Calculated properties

1. bare Cu(111), Ir atom (bonded to 5 C, and to 4 Cu of the surface) of intact adsorbed (1,3-cyclohexadiene)(methylcyclopentadienyl)iridium, coverage 0.67 per nm²: r²SCAN+rVV10 (remark: partly dissociated, with a bond stretched by over 18%) smallest bond length d(Ir–C) 2.15 Å, maximum bond distance r_max(Ir–C) 2.20 Å, length of the shortest bond from iridium to surface copper 2.45 Å, longest Ir–Cu(surf) bond length 2.92 Å, height along the surface normal, measured from the adsorbate-free slab's topmost heavy atom 2.0 Å